Relaxed structures from a DFT study of the reaction Ir(C2H4)2(acac)* → Ir(CH3C(O)CC(CH3)O)(C2H4)2* + H* on Ir(111) precovered with 5.6 NH per nm²

They can include metastable forms and reference structures, such as a clean host or a free molecule. Learned potentials proposed many of the starting structures, and made any amorphous part.

A slab (H9Ir150N9), relaxed in rev-vdW-DF2 with the first 100 atoms held:
168
Lattice="13.643 0 0 -6.8215 11.8152 0 0 0 30" pbc="T T F"
Ir 1.364 0.788 6
Ir 4.093 0.788 6
Ir 6.821 0.788 6
Ir 9.55 0.788 6
Ir 12.279 0.788 6
Ir 0 3.151 6
Ir 2.729 3.151 6
Ir 5.457 3.151 6
Ir 8.186 3.151 6
Ir 10.914 3.151 6
Ir -1.364 5.514 6
Ir 1.364 5.514 6
Ir 4.093 5.514 6
Ir 6.822 5.514 6
Ir 9.55 5.514 6
Ir -2.729 7.877 6
Ir 0 7.877 6
Ir 2.729 7.877 6
Ir 5.457 7.877 6
Ir 8.186 7.877 6
Ir -4.093 10.24 6
Ir -1.364 10.24 6
Ir 1.364 10.24 6
Ir 4.093 10.24 6
Ir 6.822 10.24 6
Ir 0 0 8.228
Ir 2.729 0 8.228
Ir 5.457 0 8.228
Ir 8.186 0 8.228
Ir 10.914 0 8.228
Ir -1.364 2.363 8.228
Ir 1.364 2.363 8.228
Ir 4.093 2.363 8.228
Ir 6.822 2.363 8.228
Ir 9.55 2.363 8.228
Ir -2.729 4.726 8.228
Ir 0 4.726 8.228
Ir 2.729 4.726 8.228
Ir 5.457 4.726 8.228
Ir 8.186 4.726 8.228
Ir -4.093 7.089 8.228
Ir -1.364 7.089 8.228
Ir 1.364 7.089 8.228
Ir 4.093 7.089 8.228
Ir 6.821 7.089 8.228
Ir -5.457 9.452 8.228
Ir -2.729 9.452 8.228
Ir 0 9.452 8.228
Ir 2.729 9.452 8.228
Ir 5.457 9.452 8.228
Ir 0 1.575 10.456
Ir 2.729 1.575 10.456
Ir 5.457 1.575 10.456
Ir 8.186 1.575 10.456
Ir 10.914 1.575 10.456
Ir -1.364 3.938 10.456
Ir 1.364 3.938 10.456
Ir 4.093 3.938 10.456
Ir 6.822 3.938 10.456
Ir 9.55 3.938 10.456
Ir -2.729 6.301 10.456
Ir 0 6.301 10.456
Ir 2.729 6.301 10.456
Ir 5.457 6.301 10.456
Ir 8.186 6.301 10.456
Ir -4.093 8.665 10.456
Ir -1.364 8.665 10.456
Ir 1.364 8.665 10.456
Ir 4.093 8.665 10.456
Ir 6.821 8.665 10.456
Ir -5.457 11.027 10.456
Ir -2.729 11.027 10.456
Ir 0 11.027 10.456
Ir 2.729 11.027 10.456
Ir 5.457 11.027 10.456
Ir 1.364 0.788 12.684
Ir 4.093 0.788 12.684
Ir 6.821 0.788 12.684
Ir 9.55 0.788 12.684
Ir 12.279 0.788 12.684
Ir 0 3.151 12.684
Ir 2.729 3.151 12.684
Ir 5.457 3.151 12.684
Ir 8.186 3.151 12.684
Ir 10.914 3.151 12.684
Ir -1.364 5.514 12.684
Ir 1.364 5.514 12.684
Ir 4.093 5.514 12.684
Ir 6.822 5.514 12.684
Ir 9.55 5.514 12.684
Ir -2.729 7.877 12.684
Ir 0 7.877 12.684
Ir 2.729 7.877 12.684
Ir 5.457 7.877 12.684
Ir 8.186 7.877 12.684
Ir -4.093 10.24 12.684
Ir -1.364 10.24 12.684
Ir 1.364 10.24 12.684
Ir 4.093 10.24 12.684
Ir 6.822 10.24 12.684
Ir 2.725 0.008 14.911
Ir 5.455 0.02 14.918
Ir 8.193 0.011 14.914
Ir 10.92 0 14.891
Ir 13.639 0.003 14.91
Ir 9.559 2.345 14.944
Ir 1.364 2.359 14.894
Ir 4.097 2.366 14.94
Ir 6.819 2.366 14.881
Ir 12.273 2.359 14.869
Ir -0.004 4.716 14.905
Ir 2.731 4.722 14.899
Ir 5.455 4.726 14.947
Ir 8.171 4.73 14.924
Ir 10.908 4.71 14.908
Ir -1.367 7.086 14.879
Ir 1.367 7.087 14.896
Ir 4.1 7.082 14.899
Ir 6.812 7.091 14.895
Ir 9.538 7.082 14.902
Ir -2.73 9.456 14.879
Ir -0.001 9.463 14.888
Ir 2.73 9.464 14.89
Ir 5.473 9.456 14.92
Ir 8.179 9.458 14.896
Ir -0.001 1.6 17.117
Ir -1.367 4.014 17.135
Ir 1.312 3.973 17.129
Ir 9.58 3.985 17.119
Ir -2.724 6.31 17.071
Ir 0.003 6.31 17.061
Ir 8.218 6.34 17.117
Ir 2.655 6.383 17.145
Ir -3.997 8.65 17.072
Ir -1.357 8.668 17.066
Ir 1.342 8.666 17.061
Ir 4.025 8.669 17.054
Ir -0.007 10.943 17.124
Ir -2.781 10.991 17.063
Ir 2.72 10.988 17.116
Ir 2.669 1.499 17.156
Ir 10.905 1.582 17.241
Ir 5.487 6.379 17.227
Ir 6.849 8.671 17.241
Ir -5.42 11.043 17.157
Ir 5.456 10.999 17.243
Ir 5.407 1.478 17.282
Ir 8.215 1.543 17.258
Ir 4.034 3.966 17.331
Ir 6.847 3.959 17.253
N 6.83 0.622 18.441
N -1.302 2.451 18.399
N 2.557 3.07 18.419
N 5.461 3.119 18.446
N 8.304 3.204 18.441
N 4.013 5.684 18.434
N 4.011 11.751 18.446
N 6.93 7.073 18.476
N 6.908 10.281 18.46
H -1.291 2.473 19.424
H 2.541 3.069 19.444
H 6.824 0.59 19.465
H 5.474 3.129 19.474
H 8.31 3.213 19.467
H 4 5.704 19.46
H 6.954 7.08 19.501
H 6.931 10.271 19.485
H 3.995 11.751 19.472
